According to rigid-ion Morse (force field), BST 50/50 (BaSrTi₂O₆) (Fm3̄m) (-1% equibiaxial strain in (111)) has a strain energy per atom of 3.022 meV per atom and a mean in-plane stress (negative in compression) of -3.955 GPa.